Computed values

* tetragonal Be2SnGeAs4 [I-4, no. 82]: r²SCAN mean on site force constant (Be) 121 N/m, mean on site force constant (Sn) 189 N/m, mean on site force constant (Ge) 188 N/m, mean on site force constant (As) 173 N/m
* Ag2Cu2O3 [I41/amd]: r²SCAN mean on site force constant (Ag) 136 N/m, mean on site force constant (Cu) 224 N/m, mean on site force constant (O) 201 N/m
* orthorhombic La2O2(O2) [Immm, no. 71]: r²SCAN mean on site force constant (La) 212 N/m, mean on site force constant (O) 149 N/m
* cubic Laves phase lanthanum dialuminide [Fd-3m, no. 227]: r²SCAN mean on site force constant (La) 86 N/m, mean on site force constant (Al) 77 N/m
* orthorhombic CuSnIrS4 [Imma, no. 74]: r²SCAN mean on site force constant (Cu) 51 N/m, mean on site force constant (Sn) 197 N/m, mean on site force constant (Ir) 328 N/m, mean on site force constant (S) 176 N/m
* rhombohedral trinickel carbide: r²SCAN mean on site force constant (Ni) 172 N/m, mean on site force constant (C) 273 N/m
* cubic Ba2FeUO6 [Fm-3m, no. 225]: r²SCAN+U mean on site force constant (Ba) 90 N/m, mean on site force constant (Fe) 206 N/m, mean on site force constant (U) 511 N/m, mean on site force constant (O) 135 N/m
* Sr6Sc2Al4O15 [C2]: r²SCAN mean on site force constant (Sr) 115 N/m, mean on site force constant (Sc) 266 N/m, mean on site force constant (Al) 471 N/m, mean on site force constant (O) 210 N/m
* CsYbS2 [P63/mmc]: r²SCAN+rVV10 mean on site force constant (Cs) 39 N/m, mean on site force constant (Yb) 126 N/m, mean on site force constant (S) 88 N/m
* Ba3MnNb2O9 [P-3m1]: r²SCAN+U mean on site force constant (Ba) 100 N/m, mean on site force constant (Mn) 132 N/m, mean on site force constant (Nb) 458 N/m, mean on site force constant (O) 166 N/m
* ThCN [C2/m]: r²SCAN mean on site force constant (Th) 267 N/m, mean on site force constant (C) 460 N/m, mean on site force constant (N) 176 N/m
* ε-Cu3Sn [Pmmn]: r²SCAN mean on site force constant (Cu) 74 N/m, mean on site force constant (Sn) 131 N/m
* wurtzite-stannite Li2CdGeS4: r²SCAN mean on site force constant (Li) 49 N/m, mean on site force constant (Cd) 91 N/m, mean on site force constant (Ge) 268 N/m, mean on site force constant (S) 135 N/m
* hexagonal Zr2NiAs2 [P63/mmc, no. 194]: r²SCAN mean on site force constant (Zr) 139 N/m, mean on site force constant (Ni) 166 N/m, mean on site force constant (As) 205 N/m
* orthorhombic C2H4O2 [Pna21, no. 33]: r²SCAN+rVV10 mean on site force constant (C) 878 N/m, mean on site force constant (H) 222 N/m, mean on site force constant (O) 500 N/m
* hexagonal dilithium peroxide [P-62m, no. 189]: r²SCAN mean on site force constant (Li) 73 N/m, mean on site force constant (O) 197 N/m